formula & space group & system & theory & remark & result \\
\hline
L21 AlCo2Mn & - & Sn_Co, 1/16 substitution & r2SCAN meta-GGA & - & density of states within about 0.4 eV of the Fermi level 0.556 states/eV per atom; spin polarisation near the Fermi level 19.74 %; net spin moment of the cell 37.34 μB; largest spin moment on one atom 3.100 μB \\
GeNi2Pd2Si & No. 99 & Au_Ni, 1/8 substitution & DFT (PBEsol) & - & density of states within about 0.4 eV of the Fermi level 0.308 states/eV per atom \\
In2OY6 & No. 225 & neutral Vac_Y, 36-atom supercell & BEEF-vdW & - & density of states within about 0.4 eV of the Fermi level 0.899 states/eV per atom \\
Ag7Au3Zn & No. 143 & - & HSEsol & doubtful & density of states within about 0.4 eV of the Fermi level 0.206 states/eV per atom \\
Cu2RhZn5 & No. 12 & neutral Vac_Zn (next to 4 Cu, 2 Rh and 6 Zn), 32-atom supercell & r²SCAN+D3(BJ)-ATM & - & density of states within about 0.4 eV of the Fermi level 0.273 states/eV per atom \\
AuMg2 & No. 62 & neutral Au_Mg (site 2 of 2), 24-atom supercell & r2SCAN meta-GGA & - & density of states within about 0.4 eV of the Fermi level 0.310 states/eV per atom \\
AgLaYZn & No. 99 & neutral Ag_i, 32-atom supercell & r²SCAN+SOC & - & density of states within about 0.4 eV of the Fermi level 0.798 states/eV per atom \\
GeNi3PdSi & No. 156 & Pt_Pd, 1/6 substitution & r²SCAN+rVV10 & - & density of states within about 0.4 eV of the Fermi level 0.480 states/eV per atom \\
Mg2CrMn3S8 & R-3m & P substituting for S (next to 1 Mg and 3 Mn), 1 in 16 & r²SCAN+rVV10 & - & density of states within about 0.4 eV of the Fermi level 0.286 states/eV per atom; spin polarisation near the Fermi level 99.78 %; net spin moment of the cell 29 μB; largest spin moment on one atom 3.974 μB \\
Mg5CuNi2O8 & P4/mmm & - & DFT (PBEsol) & - & density of states within about 0.4 eV of the Fermi level 0.227 states/eV per atom; spin polarisation near the Fermi level -4.59 %; largest spin moment on one atom 1.387 μB \\
BaNi4O8 & R-3m & - & MS1 & doubtful: the average over energy may be far from the value at the Fermi level itself, and can even change the other way & density of states within about 0.4 eV of the Fermi level 0.393 states/eV per atom; spin polarisation near the Fermi level 27.56 % \\
MnP-type nickel monosilicide & No. 62 & - & optB86b-vdW & - & density of states within about 0.4 eV of the Fermi level 0.277 states/eV per atom \\